First-principles data

compound	space group	method	modulus of elasticity in shear [GPa]	Young's modulus (Y) [GPa]
wurtzite-stannite Cu2MgSiS4	-	r²SCAN	31	83
Ba4Mg(CN2)4F2	I-4	r²SCAN	9	26
Ni2FeO2(BO3)	Pbam	r2SCAN+U	83	218
Al5As2PSe3	Pmm2	r²SCAN	32	79
K3TeCl	P21/m	r2SCAN+rVV10	7	19
CsCO2N4	P-1	r²SCAN	8	21
CaLa2H8	Immm	r²SCAN	45	109
Zn5SeS4	P3m1	r2SCAN+rVV10	33	88
Sc5SbSe4	R-3m	r2SCAN+rVV10	50	126
Ca3Cu4Ge4	Immm	r²SCAN	50	124
Cu2TcI6	P21/c	r²SCAN	4	11
Ba4Bi2O9	P-1	r²SCAN	26	70
L12 CrPt3	-	r²SCAN	91	242
Sr2CaO3	Fddd	r²SCAN	65	159
NbP	I41md	r²SCAN	117	292
KGa3	I-4m2	r²SCAN	25	62
FeNi4Zn3	P4/mmm	r²SCAN	61	163
L21 Rh2MnAl	-	r²SCAN	94	243
LiCu2PS4	I-42m	r²SCAN	29	77
Ca3Ga5	Cmcm	r²SCAN	40	95.4
half-Heusler ZrIrAs	-	r²SCAN	68	179
Li2Mg3Si2	R3m	r²SCAN	44	103
Ti3ON3	I-43m	r²SCAN	125	304
Zr3Te2S4	P3m1	r2SCAN+rVV10	21	52
Zr4C3N	R-3m	r²SCAN	181	432
rock salt SrS	-	r²SCAN	35	86
Na2CuAs	Cmcm	r2SCAN+rVV10	22	55
CaCrF5	C2/c	r2SCAN+U	36	93
CuAl2-type Ta2Ni	-	r²SCAN	98	258
Sr2Mg3H10	C2/m	r²SCAN	30	74
Co21In2B6	Fm-3m	r²SCAN	71	192
NaCuMg3V3O12	C2/c	r2SCAN+U	44.5	117